Within r2SCAN+rVV10, wurtzite GaN with O on 12.5% of the anion sites and compensating vacancies on 4.17% of the cation sites (stress-free, Ga46N42O6 cell) (remark: not checked against measurements) is found to have a static permittivity perpendicular to c (at fixed strain) of 9.19 and a static permittivity along c (at fixed strain) of 10.39. Within RPBE ΔSCF on r2SCAN+rVV10 geometries, a surface Mo atom (bonded to 10 Mo, and to 2 C and Ru of the adsorbate; level with the adsorbate-free surface's top heavy atom) beside reacted tricarbonyl(2,3-dimethylbutadiene)ruthenium (split into C8H10O2Ru (on Mo) and CO (on Mo)) on clean Mo(110) surface (areal coverage of 0.89 per square nanometer) (remark: its lab check passed, but had no case like this; other products may be lower) is found to have a core-level Mo 3d5/2 binding energy (from the Fermi level, calibrated to one measured line) of 227.77 eV and a core-level Mo 3d5/2 binding-energy shift (relative to the substrate's own line) of -0.12 eV. Within PBEsol ΔSCF on r2SCAN+rVV10 geometries, an N atom (bonded to 2 H and N) of intact adsorbed N2H4 on a-Al2O3 (7.2 F/nm²) (areal coverage of 0.90 per square nanometer) (remark: not checked against measurements; one small patch, and a learned potential made the glass; the surface is metastable, as it has a lower form) is found to have a core-level N 1s binding-energy shift (relative to N bonded to 2 H and N in gaseous N2H4) of 1.15 eV. Within r2SCAN+rVV10, the reaction Hf-O + H2 → Hf-H + H-O of one molecule with one Hf-O bond in HfO2 (amorphous) (at one 2 Å bond picked as typical, with the attacked Hf bonded to 5 O, and the leaving O to 4 Hf at angles of 102°, 108° and 123° to the bond, in the product) (remark: a learned potential made the glass; other bonds change too; the attacked bond doesn't fully break) is found to have a Bader charge of the attacked Hf of 2.54 e, a Bader charge of the leaving O of -1.33 e, a Bader charge of the molecule's attacking H of -0.55 e and a Bader charge of the transferred H of 0.62 e.